DFT results

## F-43m InP(110) on I-42d ZnSnAs2(110)
r2SCAN+rVV10 results
interface separation energy: 1.63 J/m^2
shortest interfacial contact distance: 2.33 Å
interface dipole: -0.0465 eV

## trigonal CaI2 (0001)/cubic Mg2Si (111) heterojunction
r2SCAN+rVV10 with HSE06 band edges results
VBO (film − the substrate): -3.76 eV
CBO (film − the substrate): -0.0191 eV

## oP10-CrB4 (100)/hexagonal AlN (10-10) stack
r2SCAN+rVV10 results
shortest interfacial contact distance: 1.56 Å
interface dipole: 0.534 eV

## orthorhombic ZnCl2 (110)/cubic ZnGa2O4 (111) heterojunction
r2SCAN+rVV10 with HSE06 band edges results
VBO (film − the substrate): -0.921 eV
CBO (film − the substrate): 0.227 eV

## delafossite PtCoO2 (0001)/tetragonal CuAl2 (211) stack, coincidence cell 3
r2SCAN+rVV10 results
interface separation energy: 5.91 J/m^2
shortest interfacial contact distance: 2.37 Å
contact potential difference (CPD): 1.15 eV

## trigonal Mg3Sb2 (10-11)/α-GaGeTe (0001) heterojunction
r2SCAN+rVV10 with HSE06 band edges results
VBO (film − the substrate): 0.796 eV
CBO (film − the substrate): 0.510 eV

## H-phase Ti2AlN (0001)/hexagonal AlN (0001)A stack, coincidence cell 3
r2SCAN+rVV10 results
remark: this method failed a lab check: work of separation
interface separation energy: 4.70 J/m^2

## Rh in Cu at 600 K
r2SCAN results
grain boundary segregation free energy: -0.129 eV
E_seg at the most stable site: -0.247 eV
solute relaxation volume: 2.98 Å³